First-principles data

We ran PET-MAD-S 1.6 (machine-learned potential) on tetragonal Cl4 H2 K1 Tl1 [I422] and found that its lowest zone-center optical phonon frequency (negative if imaginary) is 38.64 cm^-1.
We ran MACE-MPA-0 (machine-learned potential) on Na2Pd3O4 [Immm] (-1% uniaxial strain along [001]) and found that its lowest zone-center optical phonon frequency (negative if imaginary) is 77.61 cm^-1.
When orthorhombic C1 N3 V1 W3 [Pmm2] is calculated with PBEsol, the lowest zone-center optical phonon frequency (negative if imaginary) is 104.2 cm^-1, the electron-phonon coupling constant λ is 0.462 and the 300 K electron mean free path is 6.482 nm.
When RbAgGaF6 [C2] is calculated with PBEsol, the lowest zone-center optical phonon frequency (negative if imaginary) is 47.10 cm^-1.
We ran r2SCAN on monoclinic O1 S3 Si2 [C2] (+3% biaxial strain in the (010) plane, other dimensions held) and found that its lowest zone-center optical phonon frequency (negative if imaginary) is 98.11 cm^-1.
We ran PET-OMAD-S (machine-learned potential) on trigonal Ba1 Mg1 Pd2 Zn2 [P$\bar{3}$m1] and found that its lowest zone-center optical phonon frequency (negative if imaginary) is 57.29 cm^-1.
When tetragonal Ir2 Rh1 V1 [P4/mmm] (-1% biaxial strain in the (110) plane) is calculated with HSE06, the lowest zone-center optical phonon frequency (negative if imaginary) is 124.0 cm^-1.
We ran PBEsol on monoclinic As2 Au2 Cs3 Rb1 [Pm] and found that its lowest zone-center optical phonon frequency (negative if imaginary) is 34.02 cm^-1.